- ferroelectric orthorhombic HfO2, Ta replacing Hf (TaHf), total magnetization (μB): 0 for q = +1, 1 for q = 0: HSE06 configuration-coordinate difference ΔQ between the q = +1 and q = 0 equilibrium geometries 1.57 amu^½ Å, largest atomic displacement between the +1 and 0 charge states 0.12 Å